First-principles data

crystal & symmetry & case & method & remark & ⁹¹Zr anisotropic hyperfine coupling constant b (A∥ = a + 2b) [MHz] \\
\hline
monoclinic ZrO2 & P21/c & Pt on Zr's site, charge -3, spin 1/2, about C1 symmetry, nucleus: Zr with 7 O at 2.08 to 2.31 Å and 1 Pt at 2.79 Å, 2.79 Å from the atom with the most spin & PBEsol on HSE06 geometries & hardly checked against measurements for such a metal; this charge is never the stable one; the isotropic part lacks core polarization & -0.56 \\